Simulation summary

formula & space group & theory & result \\
\hline
Mn-Rh-Ir compound MnRh2Ir8 & C2/m & DFT (r2SCAN) & d_NN(Ir–Ir) 2.68 Å; Mn–Ir nearest-neighbor distance 2.70 Å; Rh–Ir nearest-neighbor distance 2.70 Å \\
Sc-Ru-Cd compound Sc3Ru2Cd & P4/mmm & DFT (r2SCAN) & Sc–Ru nearest-neighbor distance 2.72 Å; Sc–Cd nearest-neighbor distance 3.11 Å \\
RbCaInCl6 & P-31c & r2SCAN+rVV10 & In–Cl nearest-neighbor distance 2.53 Å; Ca–Cl nearest-neighbor distance 2.73 Å; Rb–Cl nearest-neighbor distance 3.23 Å \\
LaAg3Ga3 & P21/m & DFT (r2SCAN) & d_NN(Ga–Ga) 2.57 Å; Ag–Ga nearest-neighbor distance 2.60 Å; La–Ga nearest-neighbor distance 3.26 Å \\
lanthanum uranium zirconium nitride (La3UZr2N6) & C2/m & DFT (r2SCAN) & U–N nearest-neighbor distance 2.29 Å; Zr–N nearest-neighbor distance 2.31 Å; La–N nearest-neighbor distance 2.65 Å \\
Sc4C2SbSe & P-6m2 & DFT (r2SCAN) & Sc–C nearest-neighbor distance 2.32 Å; Sc–Se nearest-neighbor distance 2.74 Å; Sc–Sb nearest-neighbor distance 3.08 Å \\
sodium barium oxide (Na4BaO3) & Cc & DFT (r2SCAN) & Na–O nearest-neighbor distance 2.22 Å; Ba–O nearest-neighbor distance 2.56 Å \\
Sc-Zr-Ni-Ru compound ScZrNiRu & F-43m & DFT (r2SCAN) & Sc–Ni nearest-neighbor distance 2.78 Å; Sc–Ru nearest-neighbor distance 2.78 Å; Zr–Ni nearest-neighbor distance 2.78 Å \\
sodium aluminum bromide (NaAlBr4) & Pnma & r2SCAN+rVV10 & Al–Br nearest-neighbor distance 2.29 Å; Na–Br nearest-neighbor distance 2.92 Å \\
magnesium cobalt hydride (Mg2CoH5) & I4mm & DFT (r2SCAN) & Co–H nearest-neighbor distance 1.51 Å; Mg–H nearest-neighbor distance 2.20 Å \\
lanthanum platinum telluride (La2Pt2Te) & P4/mbm & r2SCAN+rVV10 & d_NN(Pt–Pt) 2.76 Å; La–Pt nearest-neighbor distance 2.99 Å; Pt–Te nearest-neighbor distance 3.17 Å \\
Sc2AsSe & R3m & DFT (r2SCAN) & Sc–As nearest-neighbor distance 2.65 Å; Sc–Se nearest-neighbor distance 2.81 Å \\
sodium thallium niobium selenide (Na3Tl2NbSe6) & C2/m & r2SCAN+rVV10 & Nb–Se nearest-neighbor distance 2.60 Å; Na–Se nearest-neighbor distance 2.91 Å; Tl–Se nearest-neighbor distance 2.92 Å \\
AgCu(NH3)4(SCN)3 & C2/m & r2SCAN+rVV10 & N–H nearest-neighbor distance 1.02 Å; C–N nearest-neighbor distance 1.17 Å; C–S nearest-neighbor distance 1.63 Å; Cu–N nearest-neighbor distance 2.02 Å; Ag–S nearest-neighbor distance 2.56 Å \\
Cu6AuSi2 & C2/m & DFT (r2SCAN) & Cu–Si nearest-neighbor distance 2.39 Å; Au–Si nearest-neighbor distance 2.52 Å \\
nickel germanide (Ni5Ge2) & Cccm & DFT (r2SCAN) & Ni–Ge nearest-neighbor distance 2.35 Å \\
Pd7GeSb2 & I4/mmm & DFT (r2SCAN) & Pd–Sb nearest-neighbor distance 2.67 Å; Pd–Ge nearest-neighbor distance 2.75 Å; d_NN(Pd–Pd) 2.75 Å \\
potassium mercury cobalt chloride (KHgCoCl5) & C2/c & r2SCAN+U+rVV10 & Co–Cl nearest-neighbor distance 2.27 Å; Hg–Cl nearest-neighbor distance 2.49 Å; K–Cl nearest-neighbor distance 3.09 Å \\
K2BaTa2O7 & I4/mmm & DFT (r2SCAN) & Ta–O nearest-neighbor distance 1.84 Å; K–O nearest-neighbor distance 2.72 Å; Ba–O nearest-neighbor distance 2.84 Å \\
La-Mg-Pd compound La3Mg2Pd3 & P6_3/mcm & DFT (r2SCAN) & La–Pd nearest-neighbor distance 2.85 Å; d_NN(Mg–Mg) 3.00 Å \\
thallium silver platinum oxide (Tl2Ag2PtO6) & C2/m & DFT (r2SCAN) & Pt–O nearest-neighbor distance 2.00 Å; Ag–O nearest-neighbor distance 2.10 Å; Tl–O nearest-neighbor distance 2.26 Å \\
rubidium phosphide (Rb3P) & P6_3/mmc & r2SCAN+rVV10 & Rb–P nearest-neighbor distance 3.41 Å \\
thorium rhodium hydride (ThRhH4) & P2_1/m & DFT (r2SCAN) & Rh–H nearest-neighbor distance 1.73 Å; Th–H nearest-neighbor distance 2.44 Å \\
MnGaTeO6 & C2/c & r2SCAN+U & Te–O nearest-neighbor distance 1.90 Å; Ga–O nearest-neighbor distance 1.91 Å; Mn–O nearest-neighbor distance 1.97 Å \\
Hf-Fe-Co compound Hf2FeCo & P4/mmm & DFT (r2SCAN) & Hf–Co nearest-neighbor distance 2.73 Å; Hf–Fe nearest-neighbor distance 2.73 Å \\
GdSeBr & Pmmn & r2SCAN+rVV10 & Gd–Br nearest-neighbor distance 2.84 Å; Gd–Se nearest-neighbor distance 2.86 Å \\
YbAuIn2 & Cmcm & DFT (r2SCAN) & Au–In nearest-neighbor distance 2.82 Å; Yb–Au nearest-neighbor distance 3.09 Å \\
sodium manganese bromide (Na2Mn3Br8) & R-3m & r2SCAN+U+rVV10 & Mn–Br nearest-neighbor distance 2.69 Å; Na–Br nearest-neighbor distance 2.95 Å \\
Fe-Ir compound FeIr2 & I4/mmm & DFT (r2SCAN) & Fe–Ir nearest-neighbor distance 2.62 Å \\
Pd2PtTe4 & C2/m & DFT (r2SCAN) & Pd–Te nearest-neighbor distance 2.70 Å; Pt–Te nearest-neighbor distance 2.73 Å \\
silver copper selenide (AgCuSe) & Cm & DFT (r2SCAN) & Cu–Se nearest-neighbor distance 2.28 Å; Ag–Se nearest-neighbor distance 2.58 Å \\
Ti-Co-Zn compound Ti3Co2Zn3 & P-62m & DFT (r2SCAN) & Ti–Co nearest-neighbor distance 2.47 Å; d_NN(Zn–Zn) 2.61 Å \\